DFT results

Formula, Symmetry, Functional, "E_g,dir − E_g (HSE06+SOC) [eV]", HSE06 band gap reduction due to spin-orbit coupling [eV]
InAlPoTe4, I-4, HSE06 with spin-orbit coupling, 0.31, 0.44
Pb2ZrSnO6, R3m, HSE06 with spin-orbit coupling, 0.00, 0.26